First-principles data

## low-cristobalite SiO2(101) (single-silanol coverage: 4.9 nm⁻²), band of the bend of OH bonded to Hf and Si (one mode per cell) at the reacting site after the step O-H* + HfI4 → O-HfI3* + HI, 1.6 nm² cell
r²SCAN+rVV10 results
remark: not checked against measurements; the product may have lower forms
out-of-plane IR intensity per cell: 130 km/mol